Calculated properties

1. cubic F4 Si1 (space group I-43m): G0W0@r2SCAN calculated spin-orbit-corrected G0W0 minimum direct gap 14.82 eV, smallest vertical gap minus band gap by single-shot GW including spin-orbit effects 0.86 eV
2. cubic K2 O3 Pb2 (space group I2_13): G0W0@r2SCAN (with r2SCAN's spin-orbit coupling added) calculated spin-orbit-corrected G0W0 minimum direct gap 2.34 eV, smallest vertical gap minus band gap by single-shot GW including spin-orbit effects 0.02 eV
3. Cd5TeSe4 (space group R3m): G0W0@r2SCAN (with r2SCAN's spin-orbit coupling added) calculated spin-orbit-corrected G0W0 minimum direct gap 0.81 eV, smallest vertical gap minus band gap by single-shot GW including spin-orbit effects 0.00 eV
4. monoclinic ordered Cd0.5Zn0.5Te0.25Se0.75 (space group C2): G0W0@r2SCAN (with r2SCAN's spin-orbit coupling added) calculated spin-orbit-corrected G0W0 minimum direct gap 1.84 eV, smallest vertical gap minus band gap by single-shot GW including spin-orbit effects 0.00 eV
5. rhombohedral Ca1 Hf1 N2 (space group R-3m): G0W0@r2SCAN (with r2SCAN's spin-orbit coupling added) calculated spin-orbit-corrected G0W0 minimum direct gap 2.36 eV, smallest vertical gap minus band gap by single-shot GW including spin-orbit effects 0.78 eV
6. rhombohedral B2 Hf1 O6 Sr1 (space group R-3): G0W0@r2SCAN (with r2SCAN's spin-orbit coupling added) calculated spin-orbit-corrected G0W0 minimum direct gap 8.26 eV, smallest vertical gap minus band gap by single-shot GW including spin-orbit effects 0.10 eV
7. monoclinic Mg2 N3 Nb1 (space group C2/c): G0W0@r2SCAN (with r2SCAN's spin-orbit coupling added) calculated spin-orbit-corrected G0W0 minimum direct gap 2.54 eV, smallest vertical gap minus band gap by single-shot GW including spin-orbit effects 0.54 eV
8. hexagonal As2 Ba3 P1 (space group P-62m): G0W0@r2SCAN (with r2SCAN's spin-orbit coupling added) calculated spin-orbit-corrected G0W0 minimum direct gap 1.46 eV, smallest vertical gap minus band gap by single-shot GW including spin-orbit effects 0.23 eV
9. α-SnSe: G0W0@r2SCAN (with r2SCAN's spin-orbit coupling added) calculated spin-orbit-corrected G0W0 minimum direct gap 1.52 eV, smallest vertical gap minus band gap by single-shot GW including spin-orbit effects 0.25 eV
10. Ta3NbV4O20 (space group Pm): G0W0@r2SCAN (with r2SCAN's spin-orbit coupling added) calculated spin-orbit-corrected G0W0 minimum direct gap 3.88 eV, smallest vertical gap minus band gap by single-shot GW including spin-orbit effects 0.04 eV
11. cubic Ag3 Ge5 P6 (space group I-43m): G0W0@r2SCAN (with r2SCAN's spin-orbit coupling added) calculated spin-orbit-corrected G0W0 minimum direct gap 0.92 eV, smallest vertical gap minus band gap by single-shot GW including spin-orbit effects 0.03 eV
12. rhombohedral Bi2 Mg1 O6 Ti1 (space group R3): G0W0@r2SCAN (with r2SCAN's spin-orbit coupling added) calculated spin-orbit-corrected G0W0 minimum direct gap 4.11 eV, smallest vertical gap minus band gap by single-shot GW including spin-orbit effects 0.10 eV
13. monoclinic Ca1 Ge3 Se4 (space group Pm): G0W0@r2SCAN (with r2SCAN's spin-orbit coupling added) calculated spin-orbit-corrected G0W0 minimum direct gap 0.98 eV, smallest vertical gap minus band gap by single-shot GW including spin-orbit effects 0.00 eV
14. tetragonal Be1 Hg1 S2 (space group I-42d): G0W0@r2SCAN (with r2SCAN's spin-orbit coupling added) calculated spin-orbit-corrected G0W0 minimum direct gap 2.78 eV, smallest vertical gap minus band gap by single-shot GW including spin-orbit effects 0.00 eV
15. monoclinic Ag1 F4 O1 V1 (space group P2_1/c): G0W0@r2SCAN (with r2SCAN's spin-orbit coupling added) calculated spin-orbit-corrected G0W0 minimum direct gap 3.59 eV, smallest vertical gap minus band gap by single-shot GW including spin-orbit effects 0.00 eV
16. triclinic Ga3 Mg3 N5 (space group P-1): G0W0@r2SCAN (with r2SCAN's spin-orbit coupling added) calculated spin-orbit-corrected G0W0 minimum direct gap 2.97 eV, smallest vertical gap minus band gap by single-shot GW including spin-orbit effects 0.00 eV
17. orthorhombic BaTiO3: G0W0@r2SCAN (with r2SCAN's spin-orbit coupling added) calculated spin-orbit-corrected G0W0 minimum direct gap 4.25 eV, smallest vertical gap minus band gap by single-shot GW including spin-orbit effects 0.37 eV
18. tetragonal Cd2 S4 Si1 (space group I-42m): G0W0@r2SCAN (with r2SCAN's spin-orbit coupling added) calculated spin-orbit-corrected G0W0 minimum direct gap 4.09 eV, smallest vertical gap minus band gap by single-shot GW including spin-orbit effects 0.43 eV
19. orthorhombic Cd2 Hg1 S2 Se1 (space group Cmc2_1): G0W0@r2SCAN (with r2SCAN's spin-orbit coupling added) calculated spin-orbit-corrected G0W0 minimum direct gap 1.47 eV, smallest vertical gap minus band gap by single-shot GW including spin-orbit effects 0.00 eV
20. rhombohedral ordered In0.5Ga0.5BO3 (space group R-3): G0W0@r2SCAN (with r2SCAN's spin-orbit coupling added) calculated spin-orbit-corrected G0W0 minimum direct gap 6.54 eV, smallest vertical gap minus band gap by single-shot GW including spin-orbit effects 0.22 eV
21. orthorhombic Li2 O3 Si1 (space group Cmc2_1): G0W0@r2SCAN calculated spin-orbit-corrected G0W0 minimum direct gap 9.33 eV, smallest vertical gap minus band gap by single-shot GW including spin-orbit effects 0.36 eV
22. chalcopyrite LiGaTe2 (space group I-42d): G0W0@r2SCAN (with r2SCAN's spin-orbit coupling added) calculated spin-orbit-corrected G0W0 minimum direct gap 2.81 eV, smallest vertical gap minus band gap by single-shot GW including spin-orbit effects 0.09 eV
23. CuPt-ordered Ga0.5Al0.5As: G0W0@r2SCAN (with r2SCAN's spin-orbit coupling added) calculated spin-orbit-corrected G0W0 minimum direct gap 1.89 eV, smallest vertical gap minus band gap by single-shot GW including spin-orbit effects 0.00 eV
24. monoclinic AlNbO4 (space group C2/m): G0W0@r2SCAN (with r2SCAN's spin-orbit coupling added) calculated spin-orbit-corrected G0W0 minimum direct gap 6.15 eV, smallest vertical gap minus band gap by single-shot GW including spin-orbit effects 0.21 eV